DFT results

DFT (r2SCAN) predicts that BaPt2In5 (Immm) has a mean Bader basin volume V_Bader of Ba of 28.1 Å^3, a mean Bader basin volume V_Bader of Pt of 26.9 Å^3 and a mean Bader basin volume V_Bader of In of 22.8 Å^3.

DFT (r2SCAN) predicts that Ca1 P1 Pd5 (#123) has a mean Bader basin volume V_Bader of Ca of 11.3 Å^3, a mean Bader basin volume V_Bader of Pd of 17.8 Å^3 and a mean Bader basin volume V_Bader of P of 12.5 Å^3.

DFT (r2SCAN) gives Cl2 O6 Pb2 Pd1 Se2 (#14) a mean Bader basin volume V_Bader of Pb of 22.7 Å^3, a mean Bader basin volume V_Bader of Pd of 18.8 Å^3, a mean Bader basin volume V_Bader of Se of 16.1 Å^3, a mean Bader basin volume V_Bader of Cl of 27.3 Å^3 and a mean Bader basin volume V_Bader of O of 14.9 Å^3.

r²SCAN+rVV10 predicts that N1 Y2 (#164) has a mean Bader basin volume V_Bader of Y of 22.0 Å^3 and a mean Bader basin volume V_Bader of N of 16.5 Å^3.

DFT (r2SCAN) gives P1 Se2 Y3 (#71) a mean Bader basin volume V_Bader of Y of 15.7 Å^3, a mean Bader basin volume V_Bader of P of 31.2 Å^3 and a mean Bader basin volume V_Bader of Se of 31.6 Å^3.

DFT (r2SCAN) gives Ag1 Cu1 Pd2 (#160) a mean Bader basin volume V_Bader of Pd of 15.9 Å^3, a mean Bader basin volume V_Bader of Cu of 11.7 Å^3 and a mean Bader basin volume V_Bader of Ag of 15.4 Å^3.

DFT (r2SCAN) predicts that Hg1 Ni2 S3 (#164) has a mean Bader basin volume V_Bader of Hg of 22.3 Å^3, a mean Bader basin volume V_Bader of Ni of 10.0 Å^3 and a mean Bader basin volume V_Bader of S of 19.8 Å^3.

r²SCAN+U+rVV10 predicts that Cl6 Cr1 Sr1 Tl2 (#2) has a mean Bader basin volume V_Bader of Tl of 33.1 Å^3, a mean Bader basin volume V_Bader of Sr of 18.1 Å^3, a mean Bader basin volume V_Bader of Cr of 11.5 Å^3 and a mean Bader basin volume V_Bader of Cl of 30.8 Å^3.

r²SCAN+U+rVV10 predicts that Na6MnI2Br6 (Fm-3m) has a mean Bader basin volume V_Bader of Na of 9.8 Å^3, a mean Bader basin volume V_Bader of Mn of 12.7 Å^3, a mean Bader basin volume V_Bader of I of 51.0 Å^3 and a mean Bader basin volume V_Bader of Br of 42.4 Å^3.

DFT (r2SCAN) gives S2 Sc6 Se3 Zn1 (#12) a mean Bader basin volume V_Bader of Zn of 27.7 Å^3, a mean Bader basin volume V_Bader of Sc of 11.4 Å^3, a mean Bader basin volume V_Bader of Se of 28.9 Å^3 and a mean Bader basin volume V_Bader of S of 25.6 Å^3.

DFT (r2SCAN) gives Ca1 Co1 Ge2 (#63) a mean Bader basin volume V_Bader of Ca of 13.5 Å^3, a mean Bader basin volume V_Bader of Co of 15.2 Å^3 and a mean Bader basin volume V_Bader of Ge of 21.9 Å^3.

DFT (r2SCAN) gives Ir1 K4 O6 (#167) a mean Bader basin volume V_Bader of K of 19.6 Å^3, a mean Bader basin volume V_Bader of Ir of 9.6 Å^3 and a mean Bader basin volume V_Bader of O of 16.1 Å^3.

DFT (r2SCAN) gives Cu3 Sc1 Te3 (#148) a mean Bader basin volume V_Bader of Sc of 12.1 Å^3, a mean Bader basin volume V_Bader of Cu of 14.9 Å^3 and a mean Bader basin volume V_Bader of Te of 33.8 Å^3.

DFT (r2SCAN) gives Cu4 Ge4 Nd3 (#71) a mean Bader basin volume V_Bader of Nd of 19.4 Å^3, a mean Bader basin volume V_Bader of Cu of 15.0 Å^3 and a mean Bader basin volume V_Bader of Ge of 22.0 Å^3.

DFT (r2SCAN) predicts that Ag3 Zr2 (#129) has a mean Bader basin volume V_Bader of Zr of 16.9 Å^3 and a mean Bader basin volume V_Bader of Ag of 20.8 Å^3.

DFT (r2SCAN) gives LiBa2Al(CN2)4 (P212121) a mean Bader basin volume V_Bader of Li of 3.3 Å^3, a mean Bader basin volume V_Bader of Ba of 25.5 Å^3, a mean Bader basin volume V_Bader of Al of 3.9 Å^3, a mean Bader basin volume V_Bader of C of 7.0 Å^3 and a mean Bader basin volume V_Bader of N of 19.4 Å^3.